{"formula": "the reaction MoO(OH)* + H* → MoO* + H2O* on Mo(111)", "xc": "harmonic transition-state theory on optB88-vdW//rev-vdW-DF2", "remark": "the same calculation in rev-vdW-DF2 missed its lab check on barriers; the saddle is only one stage's, and another may be higher; DFT didn't follow the whole path", "log₁₀(k1/s⁻¹), forward step, per site with θ = 1 for each adsorbed reactant, T = 200 °C": -7.6, "log₁₀(k1/s⁻¹), forward step, per site with θ = 1 for each adsorbed reactant, T = 300 °C": -3.9, "log₁₀(k1/s⁻¹), forward step, per site with θ = 1 for each adsorbed reactant, T = 400 °C": -1.4, "log10 of the site-normalized backward rate constant in s⁻¹ at unit coverages, 300 °C": 8.8}
{"formula": "CH₃C(CH₂)NCH(ads) → CH₃C(CH)NCH(ads) + H(ads) on Si-terminated CoSi₂(111)", "xc": "harmonic transition-state theory on rev-vdW-DF2", "remark": "this method missed its lab check on barriers", "200 °C forward rate constant, log10(k/s⁻¹)": 10.0, "300 °C forward rate constant, log10(k/s⁻¹)": 10.4, "400 °C forward rate constant, log10(k/s⁻¹)": 10.8, "log10 of the site-normalized backward rate constant in s⁻¹ at unit coverages, 300 °C": 8.3}
{"formula": "SiBrN(CH₃)₂* dissociation to SiN(CH₃)₂* + Br* over the hexagonal MoSi₂(10-11) surface with Si termination", "xc": "harmonic transition-state theory on rev-vdW-DF2", "remark": "this method missed its lab check on barriers", "200 °C forward rate constant, log10(k/s⁻¹)": 8.0, "300 °C forward rate constant, log10(k/s⁻¹)": 8.9, "400 °C forward rate constant, log10(k/s⁻¹)": 9.5}
{"formula": "cyclo[C(CHCH₃)CCCHCH]* ⟶ cyclo[C(CHCH₂)CCCHCH]* + H* on NiSi₂(111) with Si termination", "xc": "harmonic transition-state theory on RPBE//rev-vdW-DF2", "200 °C forward rate constant, log10(k/s⁻¹)": 4.7, "300 °C forward rate constant, log10(k/s⁻¹)": 6.3, "400 °C forward rate constant, log10(k/s⁻¹)": 7.4, "log10 of the site-normalized backward rate constant in s⁻¹ at unit coverages, 300 °C": 9.0}